Computed values

formula & symmetry & case & method & remark & anisotropic component (A∥ − A$_{iso}$)/2 of the ⁹¹Zr hyperfine tensor [MHz] \\
\hline
monoclinic zirconium oxide & P2$_{1}$/c & F–H defect pair (F$_{\mathrm{i}}$–H$_{\mathrm{i}}$), charge -1, spin 1/2, about C1 symmetry, nucleus: Zr with 7 O at 2.08 to 2.27 Å, 3.24 Å from the atom with the most spin & DD-PBE0 on HSE06 geometries & hardly checked against measurements for such a metal; this charge is never the stable one; the orbital term is left out, and may be large; the isotropic part lacks core polarization & -5.49 \\